Task: estimate the hybrid DFT (HSE06) result for Hf3NbC2N2 (R3m) (remark: doubtful: it includes the strain energy of another functional's geometry).
Answer: energy of formation -1.31 eV/atom

Task: estimate the DFT-LDA result for Rh7Au (Fm-3m).
Answer: energy of formation 0.13 eV/atom

Q: What does PET-MAD-S 1.6+D3(BJ) (machine-learned potential) give for Ag2AlGaSe4 (I-4)?
A: The energy of formation is -0.62 eV/atom.

Task: estimate the BLYP result for CaNiGe2 (Cmcm) (remark: doubtful: it includes the strain energy of another functional's geometry).
Answer: energy of formation -0.46 eV/atom

Task: estimate the DFT (r2SCAN) result for Ba2CdO3 (Pnma) (remark: doubtful).
Answer: energy of formation -2.33 eV/atom

Task: estimate the hybrid DFT (HSE06) result for Ba$_{4}$Zr$_{3}$O$_{10}$ (I4/mmm).
Answer: energy of formation -3.39 eV/atom

Task: estimate the DFT-LDA result for Na$_{2}$InBiCl$_{6}$ (R3).
Answer: energy of formation -1.63 eV/atom

Task: estimate the hybrid DFT (HSE06) result for Fr2KGaCl6 (Fm-3m).
Answer: energy of formation -1.74 eV/atom

Q: What does DFT-LDA give for RhCu$_{4}$Al$_{5}$ (C2/m) (remark: doubtful: it includes the strain energy of another functional's geometry)?
A: The energy of formation is -0.38 eV/atom.

Q: What does mBEEF give for ScGa$_{3}$Al$_{3}$N$_{7}$ (Cm) (remark: doubtful: it includes the strain energy of another functional's geometry)?
A: The energy of formation is -1.16 eV/atom.

Q: What does DFT (r2SCAN) give for K$_{2}$Au$_{2}$SeS$_{5}$ (C2)?
A: The energy of formation is -0.55 eV/atom.

Task: estimate the optB86b-vdW result for HfCr$_{3}$N$_{2}$ (P4mm) (remark: doubtful: it includes the strain energy of another functional's geometry).
Answer: energy of formation -0.79 eV/atom

Q: What does RPA@r2SCAN give for Bi2STeH2 (P-3m1) (remark: doubtful: it includes the strain energy of another functional's geometry)?
A: The energy of formation is 0.16 eV/atom.

Q: What does MACE-MPA-0 (machine-learned potential) give for PuCo2 (Fd-3m)?
A: The energy of formation is -0.25 eV/atom.

Q: What does hybrid DFT (HSE06) give for Ir$_{3}$Ge (Fm-3m) (remark: doubtful: it includes the strain energy of another functional's geometry)?
A: The energy of formation is 0.32 eV/atom.

Task: estimate the DFT (r2SCAN) result for AgAlGeS$_{4}$ (C2).
Answer: energy of formation -0.65 eV/atom